With r2SCAN+rVV10, we obtain for the (101) face of HfGe7Si4Se24 in No. 1 (remark: perhaps lowered by a distortion) a surface energy σ of 0.57 J m-2.